Calculated properties

La3CuO2S3 in Pnma, Mg on Cu's site, in the growth that favours it most / r2SCAN with HSE06 band edges / E_form (E_F at midgap): 0.99 eV
P2O5 in Fdd2, F on O's site, site 16b at 0.08 0.31 0.02, in the growth that favours it most / r2SCAN with HSE06 band edges / E_form (E_F at midgap): 0.86 eV
K3Al2As3 in P21/m, Ge on As's site, site 2e at 0.31 0.25 0.47, in the growth that favours it most / r2SCAN+rVV10 with HSE06 band edges / E_form (E_F at midgap): 0.33 eV
ordered InAs0.75P0.25 in P-43m, V_{As}, under the most favorable growth conditions for the defect / r2SCAN+rVV10 with HSE06 band edges (remark: further charges may be stable) / E_form (E_F at midgap): 1.85 eV
SrPTe3 in P21/c, Se on P's site, in the growth that favours it most / r2SCAN+rVV10 with HSE06 band edges (remark: further charges may be stable) / E_form (E_F at midgap): 1.84 eV
Cu2HgSiTe3Se in Cm, H_{i}, under the most favorable growth conditions for the defect / r2SCAN+rVV10 with HSE06 band edges / E_form (E_F at midgap): 1.64 eV
Al4Sb3As in P-43m, Sb on Al's site, in the growth that favours it most / r2SCAN+rVV10 with HSE06 band edges (remark: further charges may be stable) / E_form (E_F at midgap): 1.49 eV
double perovskite NaCa2IO6, Cl_{O}, position 4e, fractional coordinates 0.26, 0.73, 0.43, with the crystal's decomposition phases as atomic reservoirs / r2SCAN with HSE06 band edges / E_form (E_F at midgap): 3.05 eV
ordered Mg0.25Hg0.25Zn0.5Se in I-42m, H_{i}, under the most favorable growth conditions for the defect / r2SCAN+rVV10 with HSE06 band edges / E_form (E_F at midgap): 1.45 eV
Ba(N3)2 in P2_1/m, V_{Ba}, Δμ from equilibrium with the host's decomposition products / r2SCAN with HSE06 band edges (remark: further charges may be stable) / E_form (E_F at midgap): 4.60 eV
Rb2Pt3S4 in Fmmm, Sr_{Rb}, under the most favorable growth conditions for the defect / r2SCAN+rVV10 with HSE06 band edges (remark: further charges may be stable) / E_form (E_F at midgap): 1.88 eV
TlNdS2 in R-3m, S on Tl's site, in the growth that favours it most / r2SCAN+rVV10 with HSE06 band edges / E_form (E_F at midgap): 0.75 eV
CuBeGaSe3 in Cm, Ga_{Cu}, under the most favorable growth conditions for the defect / r2SCAN with HSE06 band edges (remark: further charges may be stable) / E_form (E_F at midgap): 1.94 eV
TmOI in P4/nmm, interstitial H, in the growth that favours it most / r2SCAN+rVV10 with HSE06 band edges / E_form (E_F at midgap): 2.58 eV
IrPTe in Pbca, Ge_{P}, under the most favorable growth conditions for the defect / r2SCAN with HSE06 band edges / E_form (E_F at midgap): 0.44 eV
tetragonal LaOF, La_{i}, under the most favorable growth conditions for the defect / r2SCAN with HSE06 band edges (remark: further charges may be stable) / E_form (E_F at midgap): 1.86 eV